[DFT-LDA] a parallel bilayer of GaS in AbbA AbbA stacking, under a vertical pressure of 1 GPa, sites lettered from the bottom, anions in capitals (remark: not checked against measurements): energy (enthalpy) relative to AbbA BccB stacking = 97.07 meV per unit cell, interlayer spacing between the facing atomic planes = 3.511 Å